Computed values

| crystal | space group | theory | remark | result | experiment |
|---|---|---|---|---|---|
| Co2RhSi | P21/m, monoclinic | r2SCAN meta-GGA | - | maximum local magnetic moment 2.10 Bohr magnetons; volume magnetization μ_0M 0.80 T; magnitude of the spin polarisation of the Fermi-level density of states 57 %; lowest energy among non-FM spin configurations, referenced to FM 5 meV per magnetic atom | - |
| CsCuFe2Se4 | Ccc2, orthorhombic | r2SCAN meta-GGA | - | maximum local magnetic moment 3.40 Bohr magnetons; volume magnetization μ_0M 0.00 T; lowest energy among non-FM spin configurations, referenced to FM -343 meV per magnetic atom | - |
| Bi2IrVTe6 | P21/c | r2SCAN+rVV10 | - | maximum local magnetic moment 2.06 Bohr magnetons; volume magnetization μ_0M 0.00 T; lowest energy among non-FM spin configurations, referenced to FM -11 meV per magnetic atom | - |
| Sr3Sc3Sb4 | P4/m, tetragonal | r2SCAN meta-GGA | - | maximum local magnetic moment 0.50 Bohr magnetons; volume magnetization μ_0M 0.00 T; lowest energy among non-FM spin configurations, referenced to FM -65 meV per magnetic atom | - |
| La2Co4Cu5Ag | Pmmm, orthorhombic | r2SCAN meta-GGA | - | maximum local magnetic moment 1.65 Bohr magnetons; volume magnetization μ_0M 0.00 T; magnitude of the spin polarisation of the Fermi-level density of states 0.00 %; lowest energy among non-FM spin configurations, referenced to FM -43.5 meV per magnetic atom | - |
| SrCo3(P2O7)2 | P21/c, monoclinic | r2SCAN+U | - | maximum local magnetic moment 2.65 Bohr magnetons; volume magnetization μ_0M 0.00 T; lowest energy among non-FM spin configurations, referenced to FM -2 meV per magnetic atom | - |
| CuFe2GeC2O4F12 | Pmna, orthorhombic | r2SCAN+rVV10 | the magnetic order is undecided | maximum local magnetic moment 3.98 Bohr magnetons; volume magnetization μ_0M 0.04 T; lowest energy among non-FM spin configurations, referenced to FM -78 meV per magnetic atom | - |
| Ta6MnCo9Si2 | P-3m1, trigonal | r2SCAN meta-GGA | - | maximum local magnetic moment 2.36 Bohr magnetons; volume magnetization μ_0M 0.02 T; magnitude of the spin polarisation of the Fermi-level density of states 36 %; lowest energy among non-FM spin configurations, referenced to FM 8 meV per magnetic atom | - |
| CuNOF4 | Cc, monoclinic | r2SCAN+U | - | maximum local magnetic moment 1.18 Bohr magnetons; volume magnetization μ_0M 0.00 T; lowest energy among non-FM spin configurations, referenced to FM -132 meV per magnetic atom | - |
| Fe5Pd | P4/mmm, tetragonal | r2SCAN meta-GGA | the magnetic order is undecided | maximum local magnetic moment 3.42 Bohr magnetons; volume magnetization μ_0M 2.19 T; magnitude of the spin polarisation of the Fermi-level density of states 64 %; lowest energy among non-FM spin configurations, referenced to FM 1 meV per magnetic atom | - |
| CuSc3O6 | R-3, rhombohedral | r2SCAN meta-GGA | - | maximum local magnetic moment 1.03 Bohr magnetons; volume magnetization μ_0M 0.00 T; lowest energy among non-FM spin configurations, referenced to FM -6 meV per magnetic atom | - |
| Sr3FeSbO7 | I4mm, tetragonal | r2SCAN+U | - | maximum local magnetic moment 3.86 Bohr magnetons; volume magnetization μ_0M 0.00 T; lowest energy among non-FM spin configurations, referenced to FM -198 meV per magnetic atom | - |
| manganese disulfide | P42/nmc, tetragonal | r2SCAN+rVV10 | - | maximum local magnetic moment 3.09 Bohr magnetons; volume magnetization μ_0M 0.56 T; magnitude of the spin polarisation of the Fermi-level density of states 100 %; lowest energy among non-FM spin configurations, referenced to FM 47 meV per magnetic atom | MnS2 (pyrite, Pa-3): ordered moment = 5 μB (for Mn) |
| KTcO3 | Pm-3m | r2SCAN meta-GGA | - | maximum local magnetic moment 0.70 Bohr magnetons; volume magnetization μ_0M 0.00 T; magnitude of the spin polarisation of the Fermi-level density of states 0.00 %; lowest energy among non-FM spin configurations, referenced to FM -33 meV per magnetic atom | - |
| Sn3VO5 | C2/m | r2SCAN+U+rVV10 | the magnetic order is undecided | maximum local magnetic moment 0.71 Bohr magnetons; volume magnetization μ_0M 0.00 T; lowest energy among non-FM spin configurations, referenced to FM 0.0 meV per magnetic atom | - |
| NiAl3O4(OH)4 | P21 | r2SCAN+U | the magnetic order is undecided | maximum local magnetic moment 1.06 Bohr magnetons; volume magnetization μ_0M 0.10 T; lowest energy among non-FM spin configurations, referenced to FM 0.0 meV per magnetic atom | - |
| ErRuO4 | P-1 | r2SCAN meta-GGA | 4f moments left out | maximum local magnetic moment 1.38 Bohr magnetons; volume magnetization μ_0M 0.00 T; lowest energy among non-FM spin configurations, referenced to FM -165 meV per magnetic atom | - |
| Cu2ZrRuO6 | P1, triclinic | r2SCAN meta-GGA | - | maximum local magnetic moment 0.99 Bohr magnetons; volume magnetization μ_0M 0.00 T | - |
| Mn2Rh2S5 | P63/mmc | r2SCAN+rVV10 | - | maximum local magnetic moment 3.65 Bohr magnetons; volume magnetization μ_0M 0.00 T; magnitude of the spin polarisation of the Fermi-level density of states 0.00 %; lowest energy among non-FM spin configurations, referenced to FM -72 meV per magnetic atom | - |
| MoCrRh6 | P-6m2, hexagonal | r2SCAN+rVV10 | - | maximum local magnetic moment 2.58 Bohr magnetons; volume magnetization μ_0M 0.00 T; magnitude of the spin polarisation of the Fermi-level density of states 0.00 %; lowest energy among non-FM spin configurations, referenced to FM -67 meV per magnetic atom | - |
| ZnInMoO4 | Imma, orthorhombic | r2SCAN+U | - | maximum local magnetic moment 1.75 Bohr magnetons; volume magnetization μ_0M 0.00 T; lowest energy among non-FM spin configurations, referenced to FM -88 meV per magnetic atom | - |
| Ti2CuZn3 | P63/mmc, hexagonal | r2SCAN meta-GGA | - | maximum local magnetic moment 1.09 Bohr magnetons; volume magnetization μ_0M 0.38 T; magnitude of the spin polarisation of the Fermi-level density of states 10 %; lowest energy among non-FM spin configurations, referenced to FM 78 meV per magnetic atom | - |
| La2NbO4 | I-4m2, tetragonal | r2SCAN meta-GGA | - | maximum local magnetic moment 0.16 Bohr magnetons; volume magnetization μ_0M 0.01 T; magnitude of the spin polarisation of the Fermi-level density of states 11 %; lowest energy among non-FM spin configurations, referenced to FM 8 meV per magnetic atom | - |
| MnAl4 | Cmcm, orthorhombic | r2SCAN meta-GGA | - | maximum local magnetic moment 2.58 Bohr magnetons; volume magnetization μ_0M 0.00 T; magnitude of the spin polarisation of the Fermi-level density of states 0.00 % | - |